First-principles data

Task: estimate the r²SCAN+U result for CaFe2O4-type Ti2NaO4.
Answer: DOS at the Fermi level 0.15 per eV per atom

Q: What does r²SCAN+rVV10 give for BaHTe (R3m)?
A: The Ba 5p PDOS per atom integrated over occupied states is 6.0, the occupied Ba 5p band center relative to the valence band maximum is -12.66 eV, the H 1s PDOS per atom integrated over occupied states is 1.0, the occupied H 1s band center relative to the valence band maximum is -7.59 eV, the Te 5s PDOS per atom integrated over occupied states is 1.9 and the occupied Te 5s band center relative to the valence band maximum is -9.31 eV.

Q: What does DFT (r2SCAN) give for Ga2InRh5Y2 (P4/mbm)?
A: The mean net atomic charge of Y from Bader analysis is 1.74 e, the mean net atomic charge of Rh from Bader analysis is -0.88 e, the mean net atomic charge of In from Bader analysis is 0.46 e and the mean net atomic charge of Ga from Bader analysis is 0.22 e.

Task: estimate the DFT (r2SCAN) result for tetragonal MoPr2O6 (I4_1/acd).
Answer: energy separation ΔE to the next valence band 0.00 eV